DFT results

electron-induced dipolar dissociation (DD) of an isolated Fe(C6H6) molecule into [C6H6]⁺ and Fe⁻; PBE0-D3(BJ)//ωB97X-D3(BJ) (remark: not checked against measurements); thermochemical threshold Eth(0 K): 9.30 eV
CClBr2 + Br⁺ + 2e⁻ channel in the electron ionization of gas-phase CClBr3; ωB97M-V//ωB97X-D3(BJ); thermochemical threshold Eth(0 K): 13.92 eV
reaction SiH(NH2)(g) + e⁻ → SiH⁺(g) + NH2⁻(g) + e⁻; PBE0-D3(BJ)//ωB97X-D3(BJ) (remark: not checked against measurements); thermochemical threshold Eth(0 K): 11.94 eV
Ge(NH2)(g) + e⁻ → Ge(g) + NH2⁻(g); CCSD(T)//ωB97X-D3(BJ) (remark: not checked against measurements; an atom's spin-orbit lowering may be too small); thermochemical threshold Eth(0 K): 2.89 eV
gas-phase ionizing electron–AlCl2(NSi2H6) collision yielding Cl + AlCl(NSi2H6)⁺ + 2e with the ion in a rearranged structure; B2GP-PLYP-D3(BJ)//ωB97X-D3(BJ) (remark: not checked against measurements); thermochemical threshold Eth(0 K): 11.81 eV
gas-phase ion-pair formation e⁻ + iPr → CMe2⁺ + H⁻ + e⁻, parent molecule: isopropyl radical; r2SCAN-D4//ωB97X-D3(BJ) (remark: not checked against measurements); thermochemical threshold Eth(0 K): 11.10 eV
gas-phase dissociative ionization e⁻ + Mo(allyl)(CO) → Mo(CO) + allyl⁺ + 2 e⁻; r2SCAN-D4//ωB97X-D3(BJ) (remark: not checked against measurements; a ground state's spin is unsure); thermochemical threshold Eth(0 K): 11.09 eV
TeBr2⁺ + O + 2e⁻ channel in electron ionization of gaseous TeOBr2; CCSD(T)//ωB97X-D3(BJ) (remark: not checked against measurements); thermochemical threshold Eth(0 K): 12.20 eV
gas-phase electron-impact dissociative ionization MnCl + e⁻ → Mn⁺ + Cl + 2e⁻; B2GP-PLYP-D3(BJ)//ωB97X-D3(BJ) (remark: not checked against measurements); thermochemical threshold Eth(0 K): 10.77 eV
dissociative electron ionisation of an isolated GeCl2(PH3) molecule into GeCl2⁺, neutral PH3 and 2 outgoing electrons; r2SCAN-D4//ωB97X-D3(BJ) (remark: not checked against measurements); thermochemical threshold Eth(0 K): 10.44 eV
BrO + O⁺ + 2e⁻ channel in the electron ionization of gas-phase BrO2; B2GP-PLYP-D3(BJ)//ωB97X-D3(BJ) (remark: not checked against measurements); thermochemical threshold Eth(0 K): 15.79 eV
the gas-phase dissociative electron attachment e⁻ + ZnCl(StBu) → Zn(StBu)⁻ + Cl; B2GP-PLYP-D3(BJ)//ωB97X-D3(BJ) (remark: not checked against measurements); thermochemical threshold Eth(0 K): 2.80 eV